{"formula": "monoclinic Zr2PbBaO6", "sg": "#8", "case": "(100) biaxial strain, ε = -2.25%", "xc": "mBJ", "hole eff. mass (directional harmonic avg.) [m_e]": 1.778}
{"formula": "Heusler Co2MnGa", "sg": "Fm-3m", "xc": "DFT-PBE", "total magnetic moment per atom [μB per atom]": 1.02, "experimental value": "saturation moment per atom 1.01 μB (L21, spontaneous magnetisation at 4.2 or 5 K)"}
{"formula": "ZnCdGa4O8", "sg": "F-43m", "xc": "DFT-PBEsol", "atomic volume [Å^3/atom]": 10.9}
{"formula": "orthorhombic InScYN3", "sg": "#44", "xc": "PET-OMat-S (machine-learned potential)", "wavenumber of the lowest-lying optical phonon at the Brillouin zone centre (negative if imaginary) [cm^-1]": 116.0}
{"formula": "monoclinic GeSi4", "sg": "#8", "xc": "DFT-PBE", "ΔHf [eV atom⁻¹]": 0.01}
{"formula": "hexagonal SiGe", "sg": "#187", "case": "-0.8% axial strain in the [11-20] direction", "xc": "GFN1-xTB (tight binding)", "wavenumber of the lowest-lying optical phonon at the Brillouin zone centre (negative if imaginary) [cm^-1]": 47.01}
{"formula": "triclinic WCuS4", "sg": "#2", "xc": "DFT (r2SCAN)", "ΔHf [eV atom⁻¹]": -0.35}
{"formula": "GaAlNP", "sg": "P3m1", "xc": "DFT-PBE", "elastic constant C44 [GPa]": 49.06}